Within CCSD(T) with measured sublimation enthalpies and rev-vdW-DF2's formation energy of the solid, the reaction TiI4(g) + 7/3 SiH3CH3(g) → TiSi(s) + 4/3 SiI3CH3(g) + 3 H2(g) + CH4(g) is found to have a 298 K reaction enthalpy of -0.88 eV.

Within CCSD(T) with measured sublimation enthalpies and rev-vdW-DF2's formation energy of the solid, the reaction Ru(EtCp)2(g) + AlH3(N(CH3)3)(g) → RuAl(s) + 23/18 EtCpH(g) + 1/18 N(CH3)3(g) + 17/18 CH3NCH2(g) + 3 C2H4(g) (EtCpH: 1-ethylcyclopentadiene) is found to have a 298 K reaction enthalpy of 1.52 eV.

the reaction 2 NiCp2(g) + 3 [Al(CH3)2Cl]2(g) + 31/6 H2(g) → Ni2Al3(s) + 3 Al(CH3)Cl2(g) + 4 CpH(g) + 2/3 C2H4(g) + 23/3 CH4(g) was studied in ωB97M(2) with measured sublimation enthalpies and rev-vdW-DF2's formation energy of the solid (remark: the same calculation in ωB97M-V missed its lab check), where its 298 K reaction enthalpy equals -2.00 eV.

Within CCSD(T) with measured sublimation enthalpies and rev-vdW-DF2's formation energy of the solid, the conversion of 5 TiI4 and 32 SiHCl3 gas molecules into one formula unit of solid Ti5Si3 plus 9 SiCl4, 20 SiCl3I and 16 H2 in the gas phase is found to have a 298 K reaction enthalpy of 2.47 eV.

Within ωB97M(2) with measured sublimation enthalpies, the reaction Pt(CH2CHCH2)2(g) + 1/2 O2(g) → Pt(s) + 2 CH2CCH2(g) + H2O(g) (remark: the same calculation in ωB97M-V missed its lab check) is found to have a 298 K reaction enthalpy of -0.65 eV.